La4Sb2S3 in P-3m1 / r2SCAN+D3(BJ) / electron band mass 0.66 m_0
Al$_4$BAs$_5$ in R3m / r2SCAN / formation enthalpy -0.39 eV/atom
lead zinc tin telluride (Pb$_3$ZnSn$_2$Te$_6$) in Amm2, lattice fixed to that of Pb$_3$CdSn$_2$Te$_6$ / PBEsol / lowest optical phonon frequency at Γ (imaginary shown as negative) -89.68 cm^-1
TaNbWRu intermetallic in P4mm / PBEsol / density of states N(E) averaged over approximately E$_F$ ± 0.2 eV 0.483 states/eV per atom / mean magnitude of the group velocity on the Fermi surface 3.668 10⁵ m/s / Hill-averaged shear modulus G$_H$ 102.2 GPa / E$_{VRH}$ 271.2 GPa / elastic tensor component C$_{11}$ 421.9 GPa / elastic tensor component C$_{12}$ 198.8 GPa
B19 VPt, +3% strain applied along the [001] axis / PET-OMAD-S (machine-learned potential) (remark: without LO-TO splitting) / top zone-centre optical mode 246 cm^-1
Sb$_3$Se$_2$ in R$\bar{3}$m / PBEsol+SOC / average volume per atom 26.9 A^3/atom
potassium calcium phosphide (KCaP) in P$\bar{6}$2m / HSE06 / theoretical smallest valence-to-conduction band gap at the same k-point 1.205 eV / harmonic mean of the directional hole effective masses 0.909 m_0
VAgAl$_2$ intermetallic in P4/mmm / PBEsol / average volume per atom 14.9 A^3/atom
copper indium diselenide in P$\bar{4}$m2 / r2SCAN / a 4.124 Å / cell parameter along the c axis 5.780 Å / ρ 5.680 g/cc / average nearest-neighbour interatomic distance 2.473 Å [measured: CuInSe2 (chalcopyrite, I-42d): density = 5.77 g/cm³]
Ti2Os3P2 in R3m / PBEsol (remark: doubtful: the gap is so narrow that the bands may be crossed or inverted) / theoretical bandgap 0.09 eV
NaLiH$_4$O$_2$BrI in Pm, at 2 GPa / PBEsol / theoretical bandgap 3.97 eV
Rb$_2$TeBr$_4$ in I4/mmm, lattice fixed to that of Rb$_2$SeBr$_4$ / r2SCAN / lowest optical phonon frequency at Γ (imaginary shown as negative) 23.80 cm^-1
stannite copper zinc silicon sulfide in I$\bar{4}$2m / LDA / electron band mass 0.20 m_0
hexagonal titanium diboride / r2SCAN / density of states N(E) averaged over approximately E$_F$ ± 0.4 eV 0.133 states/eV per atom
calcium hafnium oxide (Ca$_2$Hf$_3$O$_8$) in C2/m / PBEsol / Θ$_D$ (elastic) 386.5 K
AlBN$_2$ in Pm, +2% strain applied along the [100] axis / LDA / lowest optical phonon frequency at Γ (imaginary shown as negative) 282.6 cm^-1